DFT results

crystal & symmetry & theory & energy of the lowest plasmon for the best-conducting or the mean polarisation [eV] \\
\hline
tetragonal B2 C1 Ni2 Y1 & I4/mmm & r²SCAN, for the best-conducting or the mean polarisation & 15.92 \\